Computed values

crystal & space group & theory & result \\
\hline
cubic Au$_2$ZrGa & No. 225 & r2SCAN & N(E$_F$) with SOC 0.30 per eV per atom \\
tetragonal Ba$_2$Cu$_4$SnGe$_3$ & No. 115 & r2SCAN & N(E$_F$) with SOC 0.45 per eV per atom \\
tetragonal MgZr$_2$Sn & No. 123 & r2SCAN & N(E$_F$) with SOC 0.81 per eV per atom \\
monoclinic Ti$_2$CoPt & No. 10 & r2SCAN & N(E$_F$) with SOC 0.60 per eV per atom; cohesive energy including spin-orbit coupling 5.40 eV/atom \\
tetragonal Mg$_4$Au$_5$Ga & No. 123 & r2SCAN & N(E$_F$) with SOC 0.30 per eV per atom \\
rhombohedral Sc$_4$Ir$_3$Zn & No. 166 & r2SCAN & N(E$_F$) with SOC 0.29 per eV per atom; cohesive energy including spin-orbit coupling 5.54 eV/atom \\
orthorhombic LaIr$_2$B$_2$ & No. 70 & r2SCAN & N(E$_F$) with SOC 0.39 per eV per atom; cohesive energy including spin-orbit coupling 6.64 eV/atom \\
rhombohedral MgAu$_4$Zn$_2$Sn & No. 166 & r2SCAN & N(E$_F$) with SOC 0.31 per eV per atom \\
rhombohedral ScMg$_8$Pt$_6$ & No. 148 & r2SCAN & N(E$_F$) with SOC 0.37 per eV per atom; cohesive energy including spin-orbit coupling 4.02 eV/atom \\
orthorhombic Y$_2$Te & No. 62 & r2SCAN+rVV10 & N(E$_F$) with SOC 0.66 per eV per atom \\
tetragonal W$_2$Rh$_9$Pt & No. 123 & r2SCAN & N(E$_F$) with SOC 0.80 per eV per atom; cohesive energy including spin-orbit coupling 5.83 eV/atom \\
orthorhombic Ta$_4$PtC$_2$ & No. 63 & r2SCAN & N(E$_F$) with SOC 0.35 per eV per atom; cohesive energy including spin-orbit coupling 7.88 eV/atom \\